Compound & Symmetry & Case & Theory & Remark & Result \\
\hline
tetragonal AgAl₂Ta & No. 139 & - & PET-OMat-S (machine-learned potential) & - & E_f 0.12 eV/atom \\
orthorhombic PtSrZn & No. 46 & (001)-plane biaxial strain: +1.6%, cell clamped out of plane & DFT-PBE & - & mean nearest-neighbor separation 2.779 Å; minimum first-shell distance around Zn 2.585 Å; longest Zn bond length in the first coordination shell 2.849 Å \\
InAlN2 & P3m1 & +1% biaxial strain in the (0001) plane & PET-OMAD-S (machine-learned potential) & - & volume 13.1 Å³/atom \\
cubic SiTi & No. 225 & (001) biaxial strain, ε = -1% & DFT-PBE & without LO-TO splitting & highest phonon wavenumber at q = 0 (without LO–TO splitting) 412 cm⁻¹ \\
rhombohedral Li₂NbSe₆Ta & No. 148 & - & PET-OMAD-S (machine-learned potential) & - & lowest zone-centre optic mode frequency (negative when imaginary) -56.36 cm⁻¹ \\
monoclinic CdCrO₂ & No. 11 & - & hybrid DFT (HSE06) & - & maximum local spin moment 3.495 Bohr magnetons \\
alpha-tin(II) selenide & No. 62 & (100) biaxial strain, ε = -2.4% & rev-vdW-DF2 & - & longest Sn bond length in the first coordination shell 2.814 Å; out-of-plane strain ε⊥ for the (100) orientation 1.084 % \\
orthorhombic NiPd₂Si₆ & No. 71 & - & DFT-PBEsol & - & E_f -0.33 eV/atom \\
monoclinic Al₅Cu₂NiRh₂ & No. 12 & ε = +1.6% along [010], all other strain components zero & DFT-PBEsol & - & DOS within ~0.2 eV of EF 0.318 states/eV per atom; strain-induced change in total energy 2.813 meV/atom; axial stress under uniaxial loading (tensile positive) 4.139 GPa \\
orthorhombic BaO₂STi & No. 25 & (010) biaxial strain, ε = -2.4% & DFT-PBEsol & without LO-TO splitting & highest phonon wavenumber at q = 0 (without LO–TO splitting) 762 cm⁻¹ \\
La3NiPbO8 & Cmcm & - & PBE+U & - & E_f -2.67 eV/atom \\
rhombohedral As₂Ga₄PSb & No. 160 & - & PET-OMAD-S (machine-learned potential) & - & E_f -0.25 eV/atom \\